O vacancy near the interface between amorphous Al2O3 and bixbyite In2O3(001), Al2O3 on top, depth into In2O3 (bixbyite) from interface 1: 0.0 Å
functional: HSE06
remark: one site in one model; a metastable level; this method missed its lab check
+1/0 transition level above the VBM of bixbyite In2O3: 1.95 eV